We ran DD-RSH-CAM on W on Zr's site in monoclinic ZrO2 (P21/c) (remark: this charge state isn't settled) and found that its distance from the W atom to its nearest neighbour, O (charge -3) is 2.04 Å, its displacement of the W atom from the lattice site (charge -3) is 0.65 Å, its distance from the W atom to its nearest neighbour, O (charge -4) is 2.06 Å and its displacement of the W atom from the lattice site (charge -4) is 0.69 Å. When P-4m2 InAlP2 doped with 3.4×10^20 cm^-3 S on P sites (1.56% substitution) (ordered alloy supercell, periodic charge-neutral doping, pristine r2SCAN lattice constants, SOC not included) is calculated with LAK on r2SCAN geometries (remark: not checked against measurements), the Fermi level above the conduction band edge (undoped host with as many electrons in rigid bands) is 0.172 eV and the density of states at the Fermi level (undoped host with as many electrons in rigid bands) is 3.7e+21 per eV per cm³. We ran HSE06 on r2SCAN geometries on a Ga atom (bonded to 4 O; 3.71 Å from the defect) at an O vacancy holding two H (charge +2; as one H on metal and a hydroxyl; the missing O was bonded to 2 In and 1 Ga; nearest metals Ga at 1.8 Å, In at 2.3 Å, In at 2.9 Å, In at 3.7 Å and Ga at 3.7 Å) in amorphous In-Ga mixed oxide with a molar In-to-Ga ratio of 1:1 (remark: such values missed their lab check; a learned potential made the glass; the sign means little, as η is near 1) and found that its quadrupole coupling C_Q of ⁷¹Ga is 18.8 MHz. We ran r2SCAN+rVV10 on a substrate-free ZrO2 film with a thickness of 6 cation layers, cut parallel to the (100) plane of the polar Pca21 crystal (polar axis along c, 1×2 supercell, clean surfaces, 2 Dy substituting for Zr in the outermost cation layer, 1 O vacancy, both per 51 Å² supercell) (remark: not checked against measurements; the doped film is only metastable; the k-mesh can miss a band edge; 4f levels left out) and found that its ionisation energy (face near the dopants) is 6.55 eV, its ionisation energy (far face) is 7.58 eV, its electron affinity (face near the dopants) is 2.53 eV, its electron affinity (far face) is 3.57 eV and its computed band gap (counting any surface states) is 4.0 eV. We ran HSE06 on r2SCAN geometries on Se-doped BP (F-43m, 3.12% of P sites substituted, 1.3×10²¹ cm⁻³) (neutral dopants in a periodic supercell, undoped r2SCAN lattice parameters, without SOC) (remark: not checked against measurements) and found that its Fermi level above the conduction band edge (undoped host with as many electrons in rigid bands) is 0.310 eV and its density of states at the Fermi level (undoped host with as many electrons in rigid bands) is 6.9e+21 per eV per cm³. When W_Hf defect near the interface between amorphous HfO2 and the amorphous SiO2 beneath it (d = 0.3 Å from interface 2 into a-HfO2, local coordination 7 × O) is calculated with r2SCAN meta-GGA (remark: one site in one model; includes a wider rearrangement of the stack; not converged with the cell's size; the same calculation in HSE06 missed its lab check), the transition level above valence band of amorphous HfO2 (-1/-2) is 3.26 eV. We ran rev-vdW-DF2 with HSE06 band edges on Nb on Mg's site in Mg3CdTe4 (P-43m) (an ordered alloy, with the pure elements as reservoirs) (remark: not checked against measurements) and found that its formation energy with Fermi level in mid gap is 3.27 eV and its most stable charge with Fermi level in mid gap is 1 e. We ran r2SCAN meta-GGA on an O atom (bonded to 1 In, 1 Ga and 2 Zn; 3.06 Å from the defect) at an O vacancy holding one H (charge -1; as H on metal; the missing O was bonded to 2 In and 2 Zn; nearest metals In at 1.4 Å, In at 2.3 Å, Zn at 2.4 Å, Zn at 3.1 Å and Zn at 3.1 Å) in amorphous In-Ga-Zn oxide (In:Ga:Zn = 2:1:3) (remark: not checked against measurements; a learned potential made the glass; it may ionize in a larger cell; metals trap two of the electrons, and in HSE06 such forms are almost never as stable as charge +1; without the cell's charged background, about 0.2 eV higher per unit of positive charge; with the core hole its sign may differ) and found that its initial-state O 1s binding-energy shift (relative to its element's mean in the defect-free film) is 0.95 eV and its initial-state O 1s binding-energy shift (relative to the same atom without the defect) is 0.17 eV. We ran RPBE//r2SCAN+rVV10 on the reaction Ga(CH3)2* → GaCH3* + CH3* (decomposition of an adsorbed fragment; the group's CH3 moves to a surface Ge atom that is three or more bonds from its site, and its Ga atom bonds to a surface Ge atom that is two bonds from its site) at the two atoms of one dimer (Ge-Ga(CH3)2 and Ge-CH3) on otherwise clean Ge(001)-2×1 (2.56 nm² cell) (remark: not checked against measurements) and found that its reaction energy is -0.15 eV and its reaction energy (to the product, at the best site found) is -0.54 eV. When Cd on Sb's site in rhombohedral Sb2Te3 (R-3m) is calculated with HSE06 hybrid DFT (remark: this method missed its lab check), the highest stable charge is 0.00 e and the lowest stable charge is -1 e. When initially bare CoSi2(111), ending in a Si-Co-Si trilayer, after adsorbing 0.9 Br per nm² (1.10 nm² cell) is calculated with r2SCAN+rVV10, the mean Bader charge before the modification (surface Co bonded to 1 Br of the added atoms) is -1.03 e, the mean Bader charge after the modification (surface Co bonded to 1 Br of the added atoms) is -0.73 e, the mean length of the intact back bonds to Si before the modification (surface Co bonded to 1 Br of the added atoms) is 2.287 Å and the mean length of the intact back bonds to Si after the modification (surface Co bonded to 1 Br of the added atoms) is 2.336 Å. We ran DD-r2SCAN on Sn on Ti's site in anatase TiO2 (I41/amd) (net spin 1 μB at charge +1 and 0 μB at charge 0) (remark: from an extrapolated curve; such values missed their lab check) and found that its relaxation energy (charge +1, from the geometry of charge 0) is 1.09 eV and its Huang Rhys factor (charge +1, from the geometry of charge 0) is 24.